Simulation summary

compound, symmetry, case, functional, remark, result
Ba2Zr7O16, R-3, "Ba vacancy, in the growth that favours it most", r2SCAN with HSE06 band edges, -, formation energy with the Fermi level at midgap 0.12 eV
rhombohedral RbDyS2, "R-3m, No. 166", self-trapped hole polaron, r2SCAN+rVV10, no self-trapped carrier was found, E_trap 0.00 eV
triclinic Cu3Nb2O8 (12-2), "P-1, No. 2", "top layer CuO3, then CuNb2O2", r²SCAN, -, sphere-integrated magnetic moment of the topmost copper atoms 0.55 μB
orthorhombic GeAsTe2 (001), "Pmmm, No. 47", "top layer AsTe, then GeTe", r2SCAN+rVV10, -, electron work function 4.5 eV
monoclinic Cu2CdGeTe2Se2, "C2, No. 5", "F_Te, at the allowed chemical potentials that minimize its formation energy", r2SCAN+rVV10 with HSE06 band edges, further charges may be stable, formation energy with the Fermi level at midgap 1.58 eV
KGdPdO3, C2/m, "(001) surface, ending in K over O, from the bulk band edges", HSE, -, conduction band minimum below the vacuum level 0.7 eV
rhombohedral MgAl2Se2S2, "R-3m, No. 166", -, r2SCAN+rVV10, -, energy of exfoliation 14.7 meV/Å^2; exfoliation energy 26 meV per atom; ionization potential (IP) of the isolated layer 5.85 eV; χ (monolayer) 2.93 eV
cubic BN, "F-43m, No. 216", "Au diffusing interstitially, zinc-blende, q = -1", HSE, -, migration barrier in all three dimensions 5.75 eV